compound  space group  case  method  remark  result
AlB2-type ZrB2  P6/mmm  Zn substituting for Zr, 1 in 8  PBEsol  -  substitution energy 5.00 eV
Ge<sub>2</sub>Te<sub>3</sub>  R-3m  -  WC  -  calculated band gap 0.00 eV
Mg<sub>2</sub>Tl  P-62m  (10-10) surface, 21.1 Å thick  LDA  -  density of states within about 0.2 eV of the Fermi level 0.353 states/eV per atom
MoRh<sub>3</sub>Zn<sub>2</sub>  P4/mmm  -  r2SCAN  -  volume 13.7 Å³ per atom
RbKAuSb  Amm2  silicon on the antimony site (SiSb) (10-fold site), 1 of 8 replaced  HSE12  doubtful  calculated widest gap near the Fermi level 0.938 eV
MnCoPtGa  F-43m  (110) surface, 8.4 Å thick  rev-vdW-DF2  -  net moment 1.19 μB per atom
rhombohedral KNbO<sub>3</sub>  R3m  yttrium on the niobium site (YNb), 1 of 7 replaced  HSE06  -  calculated widest gap near the Fermi level 3.285 eV; calculated gap between filled and empty levels 0.000 eV; net spin moment of the cell 2 μB; largest spin moment on one atom 0.323 μB
TbNiSb2  P4/nmm  (100) surface, 8.6 Å film  PBEsol+DMFT  4f levels left out  calculated band gap 0.00 eV
PtPd<sub>9</sub>Bi<sub>2</sub>  P4/mmm  neutral palladium monovacancy (VPd) (site 3 of 4), 24 atoms/cell  r2SCAN  -  density of states within about 0.4 eV of the Fermi level 0.899 states/eV per atom
MnAl  Pm-3m  gold on the manganese site (AuMn), 1 of 16 replaced  WC  -  density of states within about 0.4 eV of the Fermi level 0.950 states/eV per atom; spin polarisation near the Fermi level -34.74 %
Ta5W  Cmmm  (010) surface, 6.9 Å film  BEEF-vdW  -  work function 4.98 eV
TaCr<sub>2</sub>  Fd-3m  lithium on the chromium site (LiCr), doped with 25% lithium  optPBE-vdW  -  density of states within about 0.4 eV of the Fermi level 0.957 states/eV per atom
SnGe3  R3m  neutral Sn interstitial, 32-atom cell  HSE06  -  density of states within about 0.4 eV of the Fermi level 0.118 states/eV per atom
BaPt4B4  I4/m  -  r2SCAN  -  lattice constant a 8.494 Å; lattice constant c 3.540 Å; density 12.49 g/cm³; mean distance to the nearest neighbour 2.240 Å; shortest distance between two atoms 2.109 Å
InVO<sub>4</sub>  -  slab model of the (001) surface, ≈7 Å thick, O → S substitution at the outermost O sites  PBEsol  -  work function 5.24 eV
stannite CuZn<sub>2</sub>InS<sub>4</sub>  I-42m  -  vdW-DF3-opt1  -  energy of formation -0.74 eV per atom